Calculated properties

Crystal	Space group	Case	Functional	Remark	Result
MnFe	R-3m, #166	-	LDA	-	volume 10.3 Å³/atom
Cd4ZnS4Se	Cm, #8	-	r²SCAN	-	calculated maximum gap around the Fermi energy 1.550 eV; calculated energy gap between occupied and unoccupied states 1.550 eV
RbLiZnSe2	I-4m2, #119	neutral vacant Zn site, supercell of 25 atoms	r²SCAN	-	total spin magnetic moment of the cell 2 μB; largest local magnetic moment (spin contribution) 0.168 μB
K2TiWN4	I-4, #82	neutral vacant K site (site 1 of 2), supercell size: 40 atoms, reference: pure elements	PBEsol	-	E_form 2.74 eV
Rh5NiIn6	P2/m	(001) surface, 20.5 Å film	r2SCAN+rVV10	-	electronic DOS in a window of about ±0.2 eV centered on the Fermi energy 0.419 states/eV per atom
ScAg2GaS4	I-4, #82	neutral vacant Ag site (site 1 of 2), supercell size: 32 atoms, reference: pure elements	PET-MAD-S 1.6+D3(BJ) (machine-learned potential)	-	E_form 1.05 eV
MgAu5As	P4/mmm, #123	neutral vacant As site, supercell size: 28 atoms, reference: pure elements	r²SCAN	doubtful	E_form 0.04 eV
γ′-Ni3Al	-	Mg substitutional on Ni, 1 of 24 replaced	LDA	-	electronic DOS in a window of about ±0.4 eV centered on the Fermi energy 1.025 states/eV per atom; total spin magnetic moment of the cell 0.020 μB; largest local magnetic moment (spin contribution) 0.001 μB
BiSe2	C2/m	sheet, 3 layers	TASK	-	calculated min. direct gap 1.667 eV
GeSb3	R-3m, #166	-	LDA	-	volume 27.2 Å³/atom
Ca2MnO4(010) surface	Pbam, #55	thickness t = 4.6 Å	r2SCAN+rVV10	-	net magnetization 0.43 μB/atom
Ta2SnSe4(100) surface	Imm2, #44	thickness t = 3.4 Å	r²SCAN	-	avg. NN distance rNN 2.583 Å; slab thickness between the outermost nuclei 2.089 Å; shortest interatomic contact 2.531 Å